crystal  symmetry  case  theory  remark  result
orthorhombic perovskite InBiO$_{3}$  Pna2$_{1}$  -  r²SCAN  -  ion-clamped dielectric constant (r²SCAN) 5.45
orthorhombic Ga$_{2}$Au$_{3}$Cs (210) surface  Pnma  -  r²SCAN  -  work function Φ 2.9 eV
tetragonal TaO$_{2}$  I4$_{1}$/a  -  r²SCAN  -  incompressibility 254 GPa
Eu3PbO  Pm-3m  (211) surface  r²SCAN  -  work function Φ 2.6 eV
trigonal Hf$_{2}$LaN$_{3}$  P-3m1  -  r²SCAN  -  calculated density 11.10 g/cm3; E$_{hull}$ (compound itself excluded from the hull) -22 meV/atom; cohesive energy per atom 7.02 eV/atom; electronic DOS g(E$_{F}$) 0.23 per eV per atom
tetragonal CrCa$_{11}$Sr$_{4}$O$_{16}$  I4/mmm  -  r²SCAN0  the magnetic order is undecided  net spin moment 0.1 μ_B/atom
In3AlAs4  I-42m  -  HSE06  -  theoretical minimum direct band gap 1.02 eV
monoclinic ZnCu$_{2}$SiSeS$_{3}$  Cm  -  derived from HSE06, and from the study of doping limits (r²SCAN, against HSE06's band edges)  -  energy span from the hole-doping limit to the electron-doping limit 0.64 eV
monoclinic MoZrO$_{5}$  C2/c  F at an interstitial site  r²SCAN, against HSE06's band edges  -  donor ionization energy ΔE$_{D}$ from the conduction band edge 2.90 eV; deepest defect energy level (above the VBM or below the CBM, whichever is closer) 0.83 eV; acceptor CTL w.r.t. VBM 0.83 eV
rhombohedral Cu$_{3}$Ni$_{7}$  R-3m  -  r²SCAN  -  incompressibility 199 GPa
Al7 As8 Bi1 Ga8 P8  No. 1  -  r²SCANh  -  volume 22 Å^3/atom
monoclinic ZrK$_{2}$Te$_{3}$ (100) surface  P2$_{1}$/c  -  r²SCAN+rVV10  perhaps lowered by a distortion  surface energy per unit area 0.3 J m⁻²